monoclinic Ta6B4C5 [C2/m, monoclinic] was studied in DFT (r2SCAN), where its net moment equals 0.00 μB/atom.
Within DFT (r2SCAN), rhombohedral Li2Zr5N6 [R-3m, rhombohedral] is found to have a density of 6.26 g/cm³, an energy above competing phases of 15 meV/atom, a cohesive energy of 6.33 eV/atom and a states at Fermi level of 0.25 per eV per atom.
orthorhombic NaTh2P3 [Immm, orthorhombic] was studied in HSEsol, where its net moment equals 0.00 μB/atom.
Within r2SCANh, monoclinic Ba6SrCuSn8O24 [Cm, monoclinic] is found to have a computed band gap of 2.25 eV.
Within DFT (r2SCAN), MoRhSi2 [P21] is found to have a bulk modulus of 203 GPa.
The (01-18) surface of ScZr2N2 [R-3m] was studied in DFT (r2SCAN), where its work function equals 3.04 eV.
monoclinic V3O7 [C2, monoclinic] was studied in DFT (r2SCAN), where its density equals 3.80 g/cm³, its energy above competing phases equals 10 meV/atom, its cohesive energy equals 5.91 eV/atom and its states at Fermi level equals 0.09 per eV per atom. When V3O7 (C2/c) is measured, the density is 3.46 g/cm³ (single crystal, macroscopic density).
Within DFT (r2SCAN), tetragonal Nb2N3 [P-4m2, tetragonal] (face: (0 0 1)) is found to have a surface energy of the lowest termination of (001) of 1.48 J/m² and a work function of the lowest termination of (001) of 5.29 eV.